DFT results

* L1₂-ordered Pt3Ag, Zr substitutional on Ag, 1 out of 8: r2SCAN lattice parameter a 3.976 Å, doped-site bond distance d_avg, averaged over the 12 nearest neighbours 2.805 Å, lattice volume change on a per-atom basis 0.660 %